DFT results

According to scalar-relativistic CCSD(T), an isolated pair of neutral Mo and Re atoms (lowest electronic state found, relative to the separate atoms) (remark: not checked against measurements) has an interaction potential at an internuclear distance of 0.9 Å of 371.9 eV and an interaction potential at an internuclear distance of 1 Å of 220.3 eV.

At the scalar-relativistic ωB97M-V level, an isolated system of one neutral zirconium atom and one neutral mercury atom (lowest electronic state found, relative to the separate atoms) (remark: not checked against measurements) shows an interaction potential at an internuclear distance of 0.35 Å of 10758.9 eV, an interaction potential at an internuclear distance of 0.4 Å of 7409.3 eV, an interaction potential at an internuclear distance of 0.45 Å of 5185.0 eV, an interaction potential at an internuclear distance of 0.5 Å of 3690.0 eV, an interaction potential at an internuclear distance of 0.6 Å of 2014.7 eV and an interaction potential at an internuclear distance of 0.7 Å of 1179.3 eV.